First-principles data

According to TASK, an O vacancy with added H near the interface of SiO2 on 4H-SiC(11-20) (distance from interface 1 into the amorphous SiO$_2$: 0.6 Å) (remark: one site in one model; one charge is only metastable; the passivant doesn't stay bonded at the defect; the same calculation in HSE06 missed its lab check) has a (+3/+2) charge transition level above the VBM of 4H-SiC of -1.11 eV, a (+3/+1) charge transition level above the VBM of 4H-SiC of -1.04 eV and a (+2/+1) charge transition level above the VBM of 4H-SiC of -0.98 eV.